rVV10 run on Nb2Pt3S6Se4 (P3m1), neutral Pt-on-S antisite (site 3 of 6), 45-atom cell finished: density of states N(E) averaged over approximately E_F ± 0.4 eV = 0.374 states/eV per atom
HSE06 run on PdIn (Pm-3m) finished: density of states N(E) averaged over approximately E_F ± 0.4 eV = 0.295 states/eV per atom
HSE06 run on SrCu2O3 (Cmmm), point defect F(O) (3-fold site), with 8.33% fluorine finished: density of states N(E) averaged over approximately E_F ± 0.4 eV = 0.247 states/eV per atom
HISS run on Cu3SbS4 (Pmn21), Mg substituting for Cu (site 1 of 2), 1 in 12 finished: density of states N(E) averaged over approximately E_F ± 0.4 eV = 0.105 states/eV per atom
HSE06 run on SrAuP (P-6m2), Ca substituting for Sr (site 1 of 2), 1 in 12 finished: density of states N(E) averaged over approximately E_F ± 0.4 eV = 0.124 states/eV per atom
PBEsol run on Sr2RuCo3Ge4 (C222) (remark: doubtful: it relaxed to a cell whose proportions differ from the given one's by over 8%) finished: density of states N(E) averaged over approximately E_F ± 0.4 eV = 0.622 states/eV per atom
r2SCAN run on MgPdNiO4 (Imma), point defect Pt(Pd), site fraction 1/4 finished: density of states N(E) averaged over approximately E_F ± 0.4 eV = 0.182 states/eV per atom, spin polarisation of the electronic states near the Fermi level = 31.27 %, cell spin magnetic moment = 7.868 μ_B, maximum local spin moment = 1.655 μ_B
TM run on fluorite-type PtIn2, point defect Cr(Pt), site fraction 1/8 finished: density of states N(E) averaged over approximately E_F ± 0.4 eV = 0.436 states/eV per atom, spin polarisation of the electronic states near the Fermi level = -2.90 %, cell spin magnetic moment = 3.597 μ_B, maximum local spin moment = 3.455 μ_B
PBEsol run on GdV4Mn3O12 (Im-3), point defect Co(Mn), site fraction 1/6 finished: density of states N(E) averaged over approximately E_F ± 0.4 eV = 0.736 states/eV per atom, spin polarisation of the electronic states near the Fermi level = 4.60 %, cell spin magnetic moment = 48.39 μ_B, maximum local spin moment = 6.911 μ_B
r2SCAN run on Ge10SiC (Cm), neutral point defect Ge(i), calculated in a cell of 36 atoms (remark: doubtful: the average over energy may be far from the value at the Fermi level itself, and can even change the other way) finished: density of states N(E) averaged over approximately E_F ± 0.4 eV = 0.057 states/eV per atom
r²SCAN+D3(BJ) run on Ta2Mo2Se7Te (Pm), neutral point defect Vac(Ta) (next to 4 Se and 2 Te), calculated in a cell of 24 atoms finished: density of states N(E) averaged over approximately E_F ± 0.4 eV = 0.458 states/eV per atom
PBEsol run on Pt5NiGe3 (Cm), neutral point defect Ge(Pt) (site 3 of 3), calculated in a cell of 27 atoms finished: density of states N(E) averaged over approximately E_F ± 0.4 eV = 0.280 states/eV per atom